Computed values

1. Bi_i in a-SiCN:H ([H] = 39 at.%), in the -1 charge state, mean over the most stable site of each cell: DFT (r2SCAN) (remark: the glass is a bond-switching model) QTAIM charge of Bi 0.00 e, total magnetization 0 Bohr magnetons
2. third intermediate in the aqueous cleavage of the Si-O bond of SiF3-OB(OH)3⁻ (a cluster model of borosilicate glass) by OH⁻, 3 further explicit waters, etchant at 1 mol/L, associative path; at this point: adduct: B3LYP-D4/C-PCM (remark: continuum solvation is poor at so high a charge) Si–O distance to the leaving group 1.936 Å